First-principles data

Crystal & Space group & System & Method & Remark & Result \\
\hline
interstitial O in amorphous In-Ga-Zn oxide (In:Ga:Zn = 2:1:2) & - & at a site where it rests at charge 0 as a peroxide ion, with O bonded to Zn at 1.95 Å, In at 2.14 Å, and O bonded to In at 2.17 Å, In at 2.34 Å & DFT-r2SCAN & a learned potential made the glass; not checked against measurements, and a related check on crystals missed; the RPA puts such levels lower in energy; one site in one model & Ec − ε(0/-2) 0.46 eV \\
chlorinated monoclinic HfO2(-111), with 9.2 Cl per nm² & - & ligand transfer Cl* + BBr3 → Br* + BClBr2, which hands Br to a top Hf atom (originally bonded to 4 O and 3 Cl), 1.31 nm² cell & rev-vdW-DF2//r2SCAN+rVV10 & not checked against measurements; includes the strain of a crowded layer & adsorption energy before reaction (negative if bound) -0.33 eV \\
polar orthorhombic Pca2₁ HfO₂ with Y on an Hf site paired with a vacant O site at the 180° domain wall on (100) & - & tetragonal order retained and polar layers in registry across the DW, defect charge +1, sites (0.5, 0, 0.5) and (0.25, -0.25, 0.75) of the nonpolar reference cell, O site coordination 3, 1 pair/51 Å² of DW, DW propagation by intra-tetrahedral O displacement & PBEsol on r2SCAN+rVV10 geometries & not checked against measurements; depends on the cell's width & barrier to domain-wall motion in the defect-free reference, same wall area 0.321 eV \\
hydroxylated α-Al2O3(0001), with 15.3 bridging OH per nm² & - & C atom (in C2H6AlO; bonded to 2 H, C and Al) of the adsorbed product of the step O-AlEt2* + H2O → O-AlEt(OH)* + C2H6 (earlier: AlEt3 monomer binds at O-H and loses Et as C2H6), coverage 0.73 per nm² & r2SCAN+rVV10 & the product may have lower forms & d(C–H) 1.10 Å; bond length d(C-C) 1.54 Å; d(C–Al) 1.98 Å; perpendicular height above the outermost heavy atom of the adsorbate-free substrate 2.7 Å \\
4H-SiC & P63mc & vacancy of Si next to interstitial H, 4H polytype, charge -3, on the Si site with 4 C at 1.88 to 1.89 Å, atom: C with 3 Si at 1.77 to 1.78 Å, 2.1 Å from the defect & r2SCAN ΔSCF & such values missed their lab check & C 1s XPS chemical shift vs. the equivalent site in the defect-free crystal -2.97 eV; C 1s core-level binding energy shift relative to the average over C sites in the perfect crystal -3.00 eV; initial-state C 1s binding-energy shift with respect to the corresponding site in the pristine crystal -2.83 eV; screening contribution to the C 1s binding-energy shift with respect to the corresponding site in the pristine crystal -0.14 eV \\
the gas-phase dissociation GeCl2(NHMe2)⁻ (in loosely held pieces) → GeCl2⁻ + HNMe2 & - & - & ωB97M-V//ωB97X-D3(BJ) & not checked against measurements & dissociation energy at 0 K 0.38 eV \\
wurtzite-type ZnO containing Al at 8.33% of cation sites and charge-balancing cation vacancies at 4.17% of cation sites & - & unstressed, disorder represented by a single Zn₄₂Al₄O₄₈ quasirandom cell & DFT-r2SCAN & not checked against measurements & electromechanical coupling coefficient k_t² 8.6 % \\
the reaction CH3N(C)CHCN(CH2)CH3* + O* → CH3N(C)CHCN(CH)CH3* + OH* on Co(0001) & - & - & harmonic transition-state theory on RPBE//rev-vdW-DF2 & - & log10 of the forward rate coefficient in s⁻¹ per surface site at 200 °C, for unit coverages of the reactants 2.7; log10 of the forward rate coefficient in s⁻¹ per surface site at 300 °C, for unit coverages of the reactants 4.5; log10 of the forward rate coefficient in s⁻¹ per surface site at 400 °C, for unit coverages of the reactants 5.8; log10 of the reverse rate coefficient in s⁻¹ per surface site at 300 °C, for unit coverages of the reacting species 3.5 \\